According to transition-state theory on rev-vdW-DF2//r2SCAN+rVV10, bis(cyclopentadienyl)dimethylhafnium adsorbed on a full inhibitor layer of bis(dimethylamino)dimethylsilane (bound by SiMe2(NMe2)2 → SiC6H17N2* + ½ H2; 1.9 per nm²) on pristine Ru(0001) (1.57 nm² cell, gas at 10 Pa) (remark: not checked against measurements; with estimated vibrations) has a log10(equilibrium coverage) of the molecularly adsorbed species at 250 °C, as a fraction of sites and with reactions neglected of -9.3.

At the transition-state theory on rev-vdW-DF2//r2SCAN+rVV10 level, tetrakis(dimethylamido)molybdenum adsorbed on native-oxide model for ruthenium consisting of a disordered RuO$_2$ layer on Ru(0001) with 3.8 OH per square nanometre (1.57 nm² cell, gas at 10 Pa) (remark: not checked against measurements; includes a change of the surface's moments; includes a rearrangement of the surface; its electronic state is in doubt; one patch of a glass that a learned potential made) shows a log10(equilibrium coverage) of the molecularly adsorbed species at 250 °C, as a fraction of sites and with reactions neglected of 0.0.